{"formula": "Mo5As4", "sg": "I4/m", "case": "(110)-oriented surface", "xc": "DFT-r2SCAN", "E_vac − EF [eV]": 4.19}
{"formula": "Tm3Pt2Ga9", "sg": "Immm", "case": "(110)-oriented surface", "xc": "DFT-r2SCAN", "E_vac − EF [eV]": 3.66}
{"formula": "Hf5Pd3", "sg": "P4/mmm", "case": "(104)-oriented surface", "xc": "DFT-r2SCAN", "E_vac − EF [eV]": 4.01}
{"formula": "Th5Si4", "sg": "P6/mmm", "case": "(21-31)-oriented surface", "xc": "DFT-r2SCAN", "E_vac − EF [eV]": 3.30}
{"formula": "Ti7Cd2Ga2B8", "sg": "Pmn21", "case": "(010) surface", "xc": "DFT-r2SCAN", "E_vac − EF [eV]": 4.54}
{"formula": "cubic Laves phase TaBe2", "case": "(100)-oriented surface", "xc": "DFT-r2SCAN", "E_vac − EF [eV]": 3.83}
{"formula": "molybdenum monoboride", "sg": "Pnma", "case": "(001)-oriented surface", "xc": "DFT-r2SCAN", "E_vac − EF [eV]": 4.05}
{"formula": "Mg2Zr", "sg": "P-3m1", "case": "(0001)-oriented surface", "xc": "DFT-r2SCAN", "E_vac − EF [eV]": 4.02}